{"compound": "monoclinic Ti3NbSi8", "space_group": "Cm", "method": "PBE", "heat of formation [eV atom⁻¹]": -0.53}
{"compound": "trigonal Ta2NbGe3", "space_group": "P-3m1", "method": "PBEsol", "heat of formation [eV atom⁻¹]": -0.01}